{"formula": "orthorhombic CrB(001) surface", "case": "10.1 Å thick film", "xc": "DFT (PBEsol)", "remark": "doubtful", "density of electronic states g(E) within roughly 0.2 eV on either side of the Fermi level [states/eV per atom]": 0.883}